Calculated properties

When ScYAlN3 (11-20) (P3m1, trigonal) (4.7-Å-thick slab) is calculated with GGA-PBEsol (remark: doubtful: it includes the strain energy of another functional's geometry), the surface formation energy is 2.6 J m⁻².

When the point defect V_F[0] in LiPF6 (R-3, rhombohedral) ((0001) biaxial strain ε = +3% (indexed on the ordered crystal's axes), 32 atoms per cell, elemental reference states) is calculated with SevenNet-l3i5+D3(BJ) (machine-learned potential), the formation energy is 4.1 eV.